Calculated properties

With RPA@r²SCAN, we obtain for orthorhombic O₈SnTi₃ (C222) a TiO₂–SnO₂ mixing energy (I41/amd endmembers as reference) of 18.69 meV/atom.